Calculated properties

## N-decorated V_O near the interface between SiO2 and the polar GaN surfaces, a-SiO2/GaN(0001) Ga-face, interface 1, 0.7 Å into the a-SiO2
TASK results
remark: one site in one model; shallow levels aren't counted
most stable defect charge state with the Fermi energy at the valence-band maximum of GaN: 0.00 e
stable charge q at the GaN conduction-band edge Fermi level position: -1 e

## 4H-SiC in P63mc, hexagonal, substitutional Al impurity at the C site, 4H, Al_C(h), off-center and interstitial-plus-vacancy-like, charge +4, 1 unpaired electron, [Al_C] = 1e20 cm⁻³, free-carrier scattering not included, direction-averaged value
HSE06 (partly with r2SCAN force constants) + T-matrix and Boltzmann transport results
remark: the same calculation in r2SCAN missed its lab check on dopants that give free carriers; the defect's scattering is probably a little low; leaves out scattering by the defect's spin or reorientation; rough, as its electronic state depends on the k-points
decrease in the lattice contribution to the thermal conductivity at 300 K: 74 %
extra thermal resistivity at T = 300 K: 5.9 m K/kW

## hydroxylated hexagonal La2O3(0001), with 10.0 OH per nm², O atom (in CHO2; bonded to C; accepting an H bond from O) of reacted HCOOH (split into CHO2 (on La) and H (on O)), coverage 0.83 per nm²
PBEsol ΔSCF on r2SCAN+rVV10 geometries results
remark: its lab check passed, but had no case like this; one of several forms of this termination; the surface is metastable, as it has a lower form; the substrate's O line converged slowly; other products may be lower; a little less sure, as it converged slowly
O 1s binding energy shift relative to the substrate peak: 2.92 eV

## uncovered (111) face of nickel, surface Ni atom (bonded to 9 Ni, and to Co of the adsorbate; 0.1 Å below the adsorbate-free surface's top heavy atom) beside the adsorbed product of the step CoCp(CO)2 → Co(C5H5)(CO)* + CO*, adsorbed at a surface density of 1.20 × 10¹⁴ per cm²
r2SCAN ΔSCF on r2SCAN+rVV10 geometries results
remark: its lab check passed, but had no case like this; its calibration, in a metal, may not carry over; the product may have lower forms; about the mean of a spin-split line
Ni 2p3/2 core-level binding energy (CLBE, Fermi-level reference, aligned to one measured peak): 852.18 eV

## V_O–S complex near the a-HfO2/a-In2O3 interface, a-In2O3 side of interface 1, d = 2.4 Å
HISS results
remark: one site in one model; a lower structure may be missing; the passivant doesn't stay bonded at the defect; a nearby site is lower; a lower state of another sort isn't counted; includes a wider rearrangement of the stack; not checked against measurements
binding energy with respect to atomic S (positive = exothermic binding) at E_F = E_V of amorphous In2O3: 12.68 eV
energy released on binding a free S atom, with the Fermi level at mid-gap of amorphous In2O3: 6.76 eV

## Pt2Al3 in P-3m1, trigonal, freestanding 3.11-nm-thick (0001)-oriented thin film, 30-atomic-layer slab, Al-terminated on both sides, unrelaxed spacing of 0.97 Å to the subsurface Pt layer
PBEsol on rescaled r2SCAN geometries results
remark: not checked against measurements
E − E_bulk per atom at 0 K: 0.103 eV per atom
excess energy per unit nominal surface area at 0 K: 1.61 J m-2

## HfO2 in the tetragonal P42/nmc phase with 6.25% silicon and 6.25% titanium substitution on the cation sublattice, relaxed lattice parameters and positions (zero stress), one Hf28Si2Ti2O64 SQS, no configurational averaging
HSE06 results
remark: not checked against measurements; the tetragonal cell is distorted, and is tetragonal only on average
calculated VBM–CBM gap (counting any defect levels): 4.8 eV

## HfZrO4 in P21, monoclinic, substitutional Na impurity at the Zr site, ordered phase of the alloy
r2SCAN with HSE06 band edges results
remark: a further charge may be stable
highest thermodynamically stable charge state: 1 e

## H interstitial near the Si(001) interface with Al2O3, 0.2 Å into the amorphous Al2O3 from interface 1, the upper (001) face of Si against Al2O3, bonded to 1 O at charge +1, bonded to 1 Si at charge -1, Fermi level at the VBM of Si, against H2 molecules
HISS results
remark: one site in one model; its rebonding leaves an atom further out short of a bond; not checked against measurements
defect formation energy in charge state 0: 0.66 eV

## theta-Al2O3, substitutional Hf impurity at the Al site neighboring a substitutional Si impurity at the Al site, most stable configuration of each charge state
DD-r2SCAN results
remark: not checked against measurements
lowest principal value of the force dipole tensor at defect charge q = 0 (positive when it dilates the crystal): 9.6 eV
median of the three elastic dipole tensor eigenvalues for the defect with charge 0 (positive when the crystal tends to expand): 17.6 eV
elastic dipole tensor, max. principal value (q = 0, > 0 for expansion): 31.0 eV

## Cl_ad on the Si-terminated CoSi2(111) slab already carrying 5.4 Co adatoms per nm², in-plane cell area 1.12 nm²
optB88-vdW//rev-vdW-DF2 results
remark: the same calculation in rev-vdW-DF2 missed its lab check on clean surfaces
E_ads (negative if bound): -3.40 eV
coverage-induced change in adsorption energy from the clean surface (positive if weaker): -0.24 eV

## monoclinic HfO2(010) with molybdenum(110) top and bottom electrodes, Mo atom (bonded to 2 O at 2.16 to 2.27 Å and 9 Mo at 2.66 to 3.24 Å; bonded to the added O; in the electrode's outer plane) at interstitial O (1.5 Å outside the electrode's outer plane) in a stack
r2SCAN ΔSCF results
remark: atoms' shifts narrowly missed their lab check; one small model of the interface
Mo 3d binding energy shift with respect to the same atom without the defect: 0.22 eV

## amorphous oxide of In and Zn in the atomic ratio 1:1, In atom (with a share of the trapped electrons; neighbours O at 2.15, 2.29, 2.29, 2.36 and 2.38 Å; nearest metal Zn at 2.79 Å; 3.97 Å from the defect) at an O vacancy holding one H (charge -1; as H on metal; the missing O was bonded to 1 In and 2 Zn; nearest metals Zn at 1.8 Å, In at 2.4 Å, Zn at 2.4 Å, In at 3.4 Å and Zn at 3.7 Å)
HSE06 ΔSCF on r2SCAN geometries results
remark: not checked against measurements; a learned potential made the glass; it may ionize in a larger cell; metals trap two of the electrons, and in HSE06 such forms are almost never as stable as charge +1; without the cell's charged background, about 0.2 eV higher per unit of positive charge
In 3d BE shift vs. mean In BE of the defect-free film: -0.89 eV

## the gas-phase protolysis Ti(NH2)2CpCl + NH3 → Ti(NH2)3Cp + HCl
transition-state theory with Eckart tunneling on ωB97M-V//ωB97X-D3(BJ) results
remark: this method missed its lab check on rates; a lower saddle may exist
high-pressure-limit log₁₀(reaction efficiency per collision) at 100 °C: -16.7
high-pressure-limit log₁₀(reaction efficiency per collision) at 200 °C: -13.9
high-pressure-limit log₁₀(reaction efficiency per collision) at 300 °C: -12.0
high-pressure-limit log₁₀(reaction efficiency per collision) at 400 °C: -10.7

## second transition state in the aqueous cleavage of the Si-Si bond of SiF3-SiH2CH3 (a cluster model of carbon-doped silicon) by F⁻, 3 further explicit waters, etchant at 1 mol/L, associative path; at this point: Si-O forms
B3LYP-D4/C-PCM results
distance between the central Si and the leaving Si: 2.357 Å
imaginary-mode frequency ν_i (magnitude): 69 cm⁻¹
length of the forming Si–O bond: 2.482 Å
angle between the forming bond and the leaving-group bond: 83 deg

## β-Si3N4(0001) surface with 6.0 NH2/nm² and 6.0 NH/nm², reaction Si-N-H* + WF6 → Si-N-WF5* + HF (next cycle's ligand exchange; following N-H* + SiCl4 → N-SiCl3* + HCl and then N-SiCl3* + NH3 → N-SiCl2(NH2)* + HCl and then N-SiCl2(NH2)* + NH3 → N-SiCl(NH2)2* + HCl and then N-SiCl(NH2)2* + NH3 → N-Si(NH2)3* + HCl; the grafted Si is bonded to one NH of the surface), in-plane supercell area of 1.50 nm²
transition-state theory on HSE06-D3(BJ)//r2SCAN+rVV10 with a ωB97M-V cluster correction results
remark: r2SCAN+rVV10 missed its lab check on barriers
log10 of the number of barrier crossings per second per free site from the gas at 1 Torr and 200 °C: -1.5
log10 of the number of barrier crossings per second per free site from the gas at 1 Torr and 300 °C: -1.3
log10 of the number of barrier crossings per second per free site from the gas at 1 Torr and 400 °C: -1.1
base-10 logarithm of the forward reaction rate constant (s⁻¹) from the adsorbed complex at 100 °C: -1.9
base-10 logarithm of the forward reaction rate constant (s⁻¹) from the adsorbed complex at 200 °C: 1.3
base-10 logarithm of the forward reaction rate constant (s⁻¹) from the adsorbed complex at 300 °C: 3.4